crystal & case & functional & remark & average length of the stretching bonds [Å] \\
\hline
alpha-cristobalite SiO$_2$ (101) surface carrying 4.9 × 10¹⁴ single silanols/cm² & band of the C-C stretch of CH bonded to two C (mixed with the bend of CH bonded to two C; skeletal bend at Si bonded to C and three O; the 3rd highest in wavenumber of 4 such; one mode per cell) at the reacting site after the step O-H* + SiPh(OMe)3 → O-SiPh(OMe)2* + MeOH, A$_{cell}$ = 1.6 nm² & PBEsol & the product may have lower forms & 1.403 \\
Si(110) covered with hydrogen except at the reacting site & band of the Si-H stretch of SiH bonded to two Cl and Si (one mode per cell) at the reacting site after the step SiHCl3(g) → SiHCl2* + Cl* (at two bonded surface atoms (bare Si and bare Si)), A$_{cell}$ = 1.3 nm² & rev-vdW-DF2 & the product may have lower forms & 1.486 \\